Calculated properties

tetragonal ZrIn2(001) in I4_1/amd, No. 141, 20.3 Å slab by DFT-HSE06 (remark: doubtful: it includes the strain energy of another functional's geometry) => surface energy γ 1.13 J m-2
L12 TaRh3(111) in Pm-3m, No. 221, 4.4 Å slab by r2SCAN+D3(BJ) => surface energy γ 2.94 J m-2
tetragonal MnFeHfSi2(100) in I-4m2, No. 119, 3.7 Å slab by SevenNet-l3i5 (machine-learned potential) => surface energy γ 2.31 J m-2
monoclinic KAuBr3(100) in C2/m, No. 12, 16.2 Å slab by DFT-PBEsol => surface energy γ 0.13 J m-2
monoclinic Hf2IrPd(001) in C2/m, No. 12, 13.3 Å slab by DFT-r2SCAN => surface energy γ 2.01 J m-2
MgV5Ru6 in Immm, (001) surface, 12.6 Å film by MACE-MPA-0 (machine-learned potential) => surface energy γ 2.56 J m-2
rhombohedral Ta2RuCoSi2(11-20) in R-3m, No. 166, 7.8 Å slab by HISS+SOC (remark: doubtful: it includes the strain energy of another functional's geometry) => surface energy γ 2.18 J m-2
trigonal Na3Bi (sodium bismuthide) in P-3c1, No. 165, (10-10) slab, 13.5 Å slab by r2SCAN+D4 => surface energy γ 0.43 J m-2